When MgAl2S4 (I-4, tetragonal) (gap: HSE06, wavelength: 589, thickness: 500) is calculated with an independent-particle absorption spectrum (r2SCAN, shifted to HSE06's gap), the Abbe number is 26.0.